CdHg2Te5Zn2 (space group Imm2); PET-OMAD-S (machine-learned potential); incompressibility 43 GPa